Computed values

| crystal | system | theory | remark | result |
|---|---|---|---|---|
| the reaction SiH(CH3)3* → SiH(CH3)2* + CH3* on Ir(111) precovered with 11.6 F per nm² | 1.03 nm² cell | RPBE//rev-vdW-DF2 | an adsorbed state may be short-lived; only an estimate, as no saddle converged | activation barrier from the adsorbed reactant 1.34 eV |
| breakdown of CH$_2$C already adsorbed on Al-terminated NiAl(100) into CH$_2$* and adsorbed C | - | optB88-vdW//rev-vdW-DF2 | the same calculation in rev-vdW-DF2 missed its lab check | activation barrier from the adsorbed reactant 1.37 eV |
| bond-breaking step HCOOH* → CHOH* + oxygen adatom on ruthenium (0001) with a preadsorbed C$_2$H$_5$ density of 4.9 nm⁻² | A = 1.02 nm² | rev-vdW-DF2 | this method missed its lab check on clean surfaces' barriers; the layer has a lower arrangement that the search missed; the barrier may be too high, as the path starts above the reactants' lowest state; the search may have missed a lower arrangement of the layer | activation barrier from the adsorbed reactant 1.13 eV; energy of the transition state relative to the gas-phase reactant 0.44 eV; energy of the transition state less that on the clean surface, both relative to the gas 0.70 eV |
| the reaction Co(CO)3(NO)* → Co(CO)2(NO)* + CO* on Co/Si-terminated CoSi2(110) | - | rev-vdW-DF2 | this method missed its lab check; a bond is so stretched that an adsorbate may be little more than its pieces; a ligand is bound by another atom than usual; the barrier may be far too high, as the path may not begin at the reactant's lowest pose; it probably has a faster way to split; the saddle is mainly another motion than the bond's breaking | activation barrier from the adsorbed reactant 0.56 eV |
| surface reaction Rh(CH$_2$CHCH$_2$)(CO)$_2$_ads → Rh(CH$_2$CHCH$_2$)(CO)_ads + CO_ads on Rh(111) with a H precoverage of 9.9 × 10¹⁴ atoms/cm² | A = 1.01 nm² | optB88-vdW//rev-vdW-DF2 | the same calculation in rev-vdW-DF2 missed its lab check on clean surfaces' barriers | activation barrier from the adsorbed reactant 0.21 eV; energy of the transition state relative to the gas-phase reactant -2.82 eV; energy of the transition state less that on the clean surface, both relative to the gas 0.17 eV |
| loss of one Cl atom from adsorbed HfHCl$_2$ to the Hf/N-terminated HfN(100) surface, leaving HfHCl* and Cl* | - | optB88-vdW//rev-vdW-DF2 | the same calculation in rev-vdW-DF2 missed its lab check | activation barrier from the adsorbed reactant 0.67 eV |
| Cl transfer from adsorbed Si$_2$Cl$_6$ to the surface, leaving adsorbed SiCl$_2$SiCl$_3$, on Si-terminated C54-TiSi$_2$(111) already bearing 1.7 C$_6$H$_6$ per square nanometer | A = 1.82 nm² | optB88-vdW//rev-vdW-DF2 | the same calculation in rev-vdW-DF2 missed its lab check on clean surfaces' barriers | activation barrier from the adsorbed reactant 0.37 eV; energy of the transition state relative to the gas-phase reactant -0.62 eV |
| reaction MoCp(CO)2(NO)* → Mo(cyclo[CCHCHCHCH])(CO)2(NO)* + H* on Mo(111) | - | RPBE//rev-vdW-DF2 | an adsorbate's ring lies on the surface, and has nearly left its metal; the barrier may be too low, as DFT didn't follow the whole path; it probably has a faster way to split | activation barrier from the adsorbed reactant 0.99 eV |